Computed values

In$_3$AsSSe$_2$ (No. 31), (100) surface, 6.2 Å film | PBEsol | surface energy per unit area: 0.46 J/m2
ZnO (No. 216) | GAM | theoretical widest gap in the density of states around E$_F$: 1.048 eV | theoretical occupied-unoccupied gap: 1.048 eV; vs experimental value: band gap 3.27 eV (zinc blende)